Crystal	Space group	Method	Remark	Mixing energy relative to Rb2NaAs and Cs2NaAs in the P63/mmc structure [meV per atom]
trigonal CsRb3Na2As2	P3m1	WC	doubtful: it includes the strain energy of another functional's geometry	2.750